{"formula": "Sn3V2Se10", "sg": "P-3m1", "case": "at 2 GPa", "xc": "rVV10", "magnetic moment [μB per atom]": 0.16}
{"formula": "Al2Co4MnCr", "sg": "P4/mmm", "xc": "HSE06", "remark": "doubtful: the cell isn't fully relaxed", "magnetic moment [μB per atom]": 1.50}
{"formula": "MoZr4HfSi4", "sg": "P4/m", "case": "fixed HfTi4MoSi4 cell", "xc": "TPSS", "density of states within about 0.2 eV of the Fermi level [states/eV per atom]": 0.352}
{"formula": "Al3PtW2", "sg": "R-3m", "xc": "RPA@r2SCAN", "formation energy [eV per atom]": -0.29}